{"formula": "NiCu₂Zn₃ (110) surface", "sg": "P4/mmm", "case": "film 3.7 angstroms in thickness", "xc": "DFT-LDA", "WF [eV]": 4.21}
{"formula": "NbW₃ (110) surface", "sg": "Fm3̄m", "case": "film 9.0 angstroms in thickness", "xc": "r2SCAN+SOC", "WF [eV]": 4.71}
{"formula": "SrPdSb", "case": "(112̄0) surface slab, ≈9-Å-thick layer, indices in the ordered crystal's lattice basis", "xc": "MS-PBEl", "WF [eV]": 3.74}
{"formula": "LiMgPtSb (110) surface", "sg": "F4̄3m", "case": "film 9.1 angstroms in thickness", "xc": "HSE06 hybrid DFT", "WF [eV]": 2.46}